Calculated properties

We ran transition-state theory on PBEsol on one adsorbed antimony atom at a step with a triangular microfacet (B type) on the (0001) surface of ruthenium (remark: the same calculation in r2SCAN+rVV10 missed its lab check on barriers) and found that its per-path rate constant for interlayer hopping down the step at 25 °C is 3.5 s⁻¹, its per-path rate constant for interlayer hopping down the step at 100 °C is 770 s⁻¹, its per-path rate constant for interlayer hopping down the step at 250 °C is 360000 s⁻¹ and its per-path rate constant for interlayer hopping down the step at 400 °C is 1.1e+07 s⁻¹. When one Ni adatom at the A step of Ag(111), the step with a square microfacet is calculated with transition-state theory on RPBE with r2SCAN+rVV10's prefactor (remark: the same calculation in r2SCAN+rVV10 missed its lab check on barriers; functionals disagree on its spin), the per-path rate constant for interlayer hopping down the step at 25 °C is 19000 s⁻¹, the per-path rate constant for interlayer hopping down the step at 100 °C is 790000 s⁻¹, the per-path rate constant for interlayer hopping down the step at 250 °C is 5.6e+07 s⁻¹ and the per-path rate constant for interlayer hopping down the step at 400 °C is 6e+08 s⁻¹.